First-principles data

aluminum(111) [Fm-3m]/tellurium trioxide (0001) [R-3c] stack; r²SCAN+rVV10; minimum distance across the interface d_min 1.77 Å
MoN(20-21) (P63/mmc); r2SCAN; E_surf 2.20 J m⁻²
Fd-3m Co3O4(100) on R-3m LiCoO2(10-14); r²SCAN+rVV10 with HSE06 band edges; valence band offset (Co3O4 relative to LiCoO2) -0.0145 eV; conduction band offset (Co3O4 relative to LiCoO2) -1.07 eV
Fd-3m MgAl2O4(100) on Pm-3m SrTiO3(110), fit 3; r²SCAN+rVV10 with HSE06 band edges; valence band offset (MgAl2O4 relative to SrTiO3) -0.949 eV; conduction band offset (MgAl2O4 relative to SrTiO3) 2.99 eV
F-43m ZnTe(110) on P21/c SrNb2O6(010); r²SCAN+rVV10 with HSE06 band edges; valence band offset (ZnTe relative to SrNb2O6) 3.18 eV; conduction band offset (ZnTe relative to SrNb2O6) 0.706 eV
PrMg2(111) [Fd-3m] contact on gallium nitride (10-10) [P63mc]; r²SCAN+rVV10 with HSE06 band edges (remark: this method failed a lab check: a barrier's change between two metals on one substrate; 4f levels left out); n-type Schottky barrier 0.622 eV; p-type Schottky barrier 2.58 eV
sodium bromide (100) [Fm-3m]/carbon(100) [Fd-3m]; r²SCAN+rVV10 with HSE06 band edges; valence band offset (NaBr relative to C) -0.0455 eV; conduction band offset (NaBr relative to C) -0.0130 eV
Pnma CaSnO3(100) on F-43m BP(110); r²SCAN+rVV10 with HSE06 band edges; valence band offset (CaSnO3 relative to BP) -3.62 eV; conduction band offset (CaSnO3 relative to BP) -1.36 eV
FeB-type HfB (Pnma); r²SCAN+rVV10; enthalpy of formation -0.82 eV per atom [observed: HfB (phase not stated): formation enthalpy = -47 kcal/mol, or -1.02 eV/atom (298 K)]
Pm-3m HoTl(100) on I4/mcm CuAl2(211); r²SCAN+rVV10; separation work 2.90 J m⁻²; minimum distance across the interface d_min 2.75 Å; contact potential difference V_CPD -0.764 eV
lead hafnate/calcium hafnate heterojunction on a (001) KTaO3 substrate; a dielectric-dependent hybrid with spin–orbit coupling (remark: this method failed a lab check: barrier for electrons); conduction band offset (CaHfO3 relative to PbHfO3) 2.56 eV
aluminum(110) [Fm-3m]/Ag2ZnSiS4(010) [Pc] stack; r²SCAN+rVV10; minimum distance across the interface d_min 2.36 Å; interfacial dipole energy -0.764 eV
titanium nitride (100) [Fm-3m]/cobalt chromite (100) [Fd-3m] stack; r²SCAN+rVV10; minimum distance across the interface d_min 1.83 Å; interfacial dipole energy -3.03 eV
thorium mononitride (100) [Fm-3m]/strontium stannate (010) [Pnma] stack; r²SCAN+rVV10 (remark: this method failed a lab check: work of separation); separation work 2.93 J m⁻²
lithium(110)/Sr-terminated strontium zirconate (101) (orthorhombic perovskite type) interface; r²SCAN+rVV10 with HSE06 band edges; n-type Schottky barrier 1.20 eV
Fm-3m BaO(100) on Fm-3m CaF2(110), fit 2; r²SCAN+rVV10; separation work 0.550 J m⁻²; minimum distance across the interface d_min 2.39 Å; interfacial dipole energy -0.385 eV
aluminum phosphide (110) [F-43m]/gallium oxide (01-12) [R-3c] stack; r²SCAN+rVV10; separation work 1.28 J m⁻²; minimum distance across the interface d_min 1.71 Å; interfacial dipole energy 0.850 eV
manganese(II) fluoride (100) [P42/mnm]/bismuth vanadate (110) [C2/c]; r²SCAN+rVV10 with HSE06 band edges; valence band offset (MnF2 relative to BiVO4) 0.166 eV; conduction band offset (MnF2 relative to BiVO4) 1.84 eV
α-CsSO2F (Pnma); an optimally tuned hybrid (PBE-based, with a spin-orbit correction); calculated lowest direct band gap minus fundamental band gap from the optimally tuned hybrid 0.02 eV
Sr3(AsO4)2 (R-3m); DD-r²SCANH with spin-orbit coupling; minimum direct energy gap less the fundamental gap with the dielectric-dependent hybrid DD-r²SCANH 0.05 eV
cadmium sulfide (10-10) covered by dinickel silicide; r²SCAN with HSE06 band edges (remark: this method failed a lab check: a barrier's change between two contacts on one III–V crystal; this method failed a lab check: a barrier's change between two nitrides or other such compounds on Si or Ge); n-type Schottky barrier 0.361 eV; p-type Schottky barrier 1.80 eV
Mg on CdTe(110); r²SCAN with HSE06 band edges (remark: this method failed a lab check: a barrier's change between two contacts on one III–V crystal; this method failed a lab check: a barrier's change between two nitrides or other such compounds on Si or Ge); n-type Schottky barrier -0.228 eV; p-type Schottky barrier 1.47 eV [observed: Mg on CdTe: Schottky barrier for electrons = 0.4 eV (low-resistivity n-type)]
Fm-3m CoSi2(111) on I-42d MgGeP2(110); r²SCAN+rVV10; minimum distance across the interface d_min 2.31 Å; interfacial dipole energy 0.544 eV
magnesium selenide (100) [Fm-3m]/potassium triselenide (010) [Cmc21]; r²SCAN+rVV10 with HSE06 band edges; valence band offset (MgSe relative to K2Se3) 0.0693 eV; conduction band offset (MgSe relative to K2Se3) 1.12 eV